RbSbCl3F (P21/m) by r²SCAN → density 2.74 g/cm³, energy above competing phases 42 meV/atom, cohesive energy 3.10 eV/atom
elpasolite Cs2F6LuNa by r2SCAN, of the electrons alone, at long wavelengths → refractive index 1.499, birefringence 0.000
P8Ru (C2/m) by r²SCAN → energy of formation -0.22 eV/atom
AuLaOTe (P4/nmm) by r²SCAN → theoretical Kane energy of the transition across the least direct gap 2.32 eV, theoretical height of the onset of absorption above the band gap 0.14 eV
AuCa4Ni (Pmc21) by r2SCAN, from the optical spectrum → plasma energy of the free electrons 3.03 eV
chalcopyrite silver aluminum disulfide by a calculation of effective masses (r2SCAN on HSE06's structure, without spin-orbit coupling) → mean hole mass 2.25 mₑ, density-of-states mass of the electrons 0.25 mₑ, electron mass in the lightest direction 0.25 mₑ, electron mass in the heaviest direction 0.25 mₑ, electrons' distance to the next band at their edge 0.74 eV, density-of-states mass of the holes 6.14 mₑ
Ag2LiSc2Tc (P4/mmm) by r²SCAN → phonon-limited resistivity at 300 K along the best direction in r2SCAN 8.39 μΩ cm, ratio of the highest to the lowest resistivity by direction in r2SCAN 3.09, phonon-limited resistivity at 77 K by Ziman's formula in r2SCAN 2.51 μΩ cm, rise of the phonon-limited resistivity with temperature at 300 K in r2SCAN 0.36 % per K, Drude lifetime of the electrons at 300 K in r2SCAN 13.6 fs, plasma energy in r2SCAN 4.86 eV
GaO6SbSn (P312) by DD-r2SCANH with spin-orbit coupling → excess of the least direct gap over the band gap by DD-r2SCANH 0.00 eV
GeLaSc (I4/mmm) by r2SCAN+rVV10 → density 5.51 g/cm³, energy above competing phases -37 meV/atom, cohesive energy 5.01 eV/atom, states at Fermi level 0.51 per eV per atom
ilmenite-type calcium tin oxide by r²SCAN → density-of-states mass of the electrons 0.393 mₑ, electron mass in the lightest direction 0.372 mₑ, electron mass in the heaviest direction 0.464 mₑ, electrons' distance to the next band at their edge 3.47 eV, density-of-states mass of the holes 16.58 mₑ, hole mass in the lightest direction 3.399 mₑ
MoO6Y2 (I41/acd) by HSE06 → theoretical band gap 3.99 eV
Ni3CdInS2 (R-3m), compare: mixture by RPBE against the same mixture → energy in RPBE above the mixture of its competing phases 23 meV per atom